Calculated properties

crystal & space group & theory & theoretical band gap [eV] \\
\hline
NiMn2S4 & Fd-3m & GGA-PBE & 0.0 \\